DFT results

## Ag₂CuO₆ScY₂ in C2
B1WC results
remark: doubtful: it includes the strain energy of another functional's geometry
energy of mixing from Y2ScCu3O6 and Y2ScAg3O6 in the C2/m structure: 12.82 meV/atom